Computed values

Within r2SCAN ΔSCF on r2SCAN+rVV10 geometries, a surface Al atom (bonded to 3 N and F; 1.8 Å below the adsorbate-free surface's top heavy atom) beside intact adsorbed InMe3 on AlN(0001) surface with three F atoms per four surface Al atoms (at a coverage of 1.00/nm²) (remark: its lab check passed, but had no case like this; the slab has an unscreened polarization field; partly dissociated, with a bond stretched by over 18%; at best metastable, as a reacted form is lower; a bond of the surface opens) is found to have a final-state component of the Al 2p3/2 CLS (referenced to the substrate line) of 0.27 eV.